Calculated properties

- P4/nmm HfSiS(001) on Fm-3m HfO2(110): r2SCAN+rVV10 (remark: this method failed a lab check: work of separation) work of separation 0.875 J m⁻²
- cubic ErAuSn (110) with an orthorhombic LaRh (010) overlayer: r2SCAN+rVV10 (remark: this method failed a lab check: work of separation) work of separation 1.78 J m⁻²
- hexagonal AlN (10-10) with a SnSe (010) [Cmcm] overlayer: r2SCAN+rVV10 work of separation 0.960 J m⁻², smallest cross-interface atomic separation 2.26 Å, interfacial dipole shift -0.0365 eV
- fcc Cu (111) with a tetragonal Mo3B2 (100) overlayer, lattice match 4: r2SCAN+rVV10 work of separation 4.05 J m⁻², smallest cross-interface atomic separation 2.05 Å, Φ(Mo3B2) − Φ(Cu) -0.241 eV
- P63/mmc Zr(0001) on P63/mmc Hf(0001), fit 3: r2SCAN+rVV10 work of separation 3.75 J m⁻², smallest cross-interface atomic separation 2.86 Å, Φ(Zr) − Φ(Hf) -0.218 eV
- rhombohedral Bi2Te3 (0001) with a rhombohedral Fe2O3 (0001) overlayer: r2SCAN+rVV10 work of separation 0.496 J m⁻², smallest cross-interface atomic separation 2.71 Å, interfacial dipole shift 0.417 eV
- orthorhombic AlGaN2 (010) [wurtzite (10-10)] with an α-BiTaO4 (110) overlayer, lattice match 2: r2SCAN+rVV10 work of separation 1.55 J m⁻², smallest cross-interface atomic separation 1.88 Å, interfacial dipole shift -0.183 eV
- hexagonal CdSe (11-20) with a bcc K (110) overlayer: r2SCAN+rVV10 (remark: this method failed a lab check: work of separation) work of separation 0.718 J m⁻²